hydroxylated α-Al2O3(0001) surface with 15.3 bridging OH groups per nm², band of the O-H stretch of hydrogen-bonded OH bonded to two Al (one mode per cell) at the reacting site after the step O-HfCl3* + H2O → O-HfCl2(OH)* + HCl (earlier: HfCl4 binds at O-H and loses Cl as HCl), A_cell = 1.4 nm² by rev-vdW-DF2 (remark: the product may have lower forms) → mean bond length ⟨r⟩ of the stretching bonds 0.979 angstrom
OH-terminated α-cristobalite SiO2(101) with 4.9 single Si-OH groups per nm², band of the antisymmetric C-H stretch of CH3 bonded to N (the higher in wavenumber of 2 such; 2 modes per cell) at the reacting site after the step O-H* + SiMe2(NMe2)2 → O-SiMe2(NMe2)* + HNMe2, A_cell = 1.6 nm² by GGA-PBEsol (remark: the product may have lower forms) → mean bond length ⟨r⟩ of the stretching bonds 1.103 angstrom